{"formula": "GaN", "case": "As(N)-Hᵢ pair, charge 0, spin 1/2, about Cs symmetry, nucleus: Ga with 1 H at 1.82 Å and 3 N at 1.96 to 1.97 Å, with the most spin", "xc": "DD-PBE0 on HSE06 geometries", "remark": "this charge is never the stable one; the isotropic part lacks core polarization", "A_iso(⁶⁹Ga) [MHz]": 2309, "axial hyperfine coupling constant b of ⁶⁹Ga (with A∥ = a + 2b) [MHz]": 96.9}
{"formula": "beta-Ga₂O₃", "case": "Hg(Ga), charge +1, spin 1, on the Ga site with 6 O at a mean 2.00 Å, about Cs symmetry, nucleus: Ga with 4 O at 1.82 to 1.86 Å, 3.39 Å from the atom with the most spin, mean of 2 alike", "xc": "HSE06 hybrid DFT", "remark": "the isotropic part lacks core polarization", "A_iso(⁶⁹Ga) [MHz]": -19.2, "axial hyperfine coupling constant b of ⁶⁹Ga (with A∥ = a + 2b) [MHz]": 0.95}